WC predicts that CaCu2TiS4 (I222) (at 3 GPa) has a volume per atom of 18 A^3/atom.

r2SCAN predicts that Hg2 S2 Sn1 Te1 (P3m1) has a volume per atom of 24 A^3/atom.

r2SCAN gives Ir1 Li1 O6 Si2 (R3) a volume per atom of 9 A^3/atom.

r2SCAN predicts that the Ba-In-Sn compound Ba2In7Sn (P-4m2) (at 1 GPa) has a volume per atom of 30 A^3/atom.

MACE-MPA-0 (machine-learned potential) predicts that the barium strontium indium phosphide BaSrIn2P2 (P-3m1) has a volume per atom of 30 A^3/atom.

MACE-MPA-0 (machine-learned potential) predicts that the plutonium germanide PuGe3 (Pm-3m) (remark: not the ground state) has a volume per atom of 20 A^3/atom.

PBEsol predicts that Ag2 Cd1 S2 Se1 Sn1 Te1 (Cm) (+2.4% uniaxial strain along [010]) has a volume per atom of 27 A^3/atom.

MACE-MPA-0 (machine-learned potential) gives the indium gallium antimonide InGa6Sb7 (R3m) a volume per atom of 31 A^3/atom.

SevenNet-0 (machine-learned potential) predicts that the Ir-Ni-Cu compound Ir5NiCu4 (P3m1) has a volume per atom of 13 A^3/atom.

PET-MAD-S 1.6 (machine-learned potential) gives Pb7SiC4 (P3m1) a volume per atom of 24 A^3/atom.

PBEsol gives Mn2Co4AlGe (P4/mmm) (+3% uniaxial strain along [001]) a volume per atom of 11 A^3/atom.

MACE-MPA-0 (machine-learned potential) gives the aluminum indium arsenide Al2InAs3 (Cmc21) (-0.75% uniaxial strain along [001]) a volume per atom of 25 A^3/atom.